{"compound": "Zn diffusion along the symmetric tilt grain boundary of hcp Ru with boundary plane (10-11) and tilt axis [1-210]", "method": "DFT (r2SCAN)", "remark": "this method missed its lab check", "migration energy of the substitutional zinc–ruthenium vacancy complex along [1-210] [eV]": 1.87, "migration energy of the substitutional zinc–ruthenium vacancy complex along [10-1-2] [eV]": 2.54}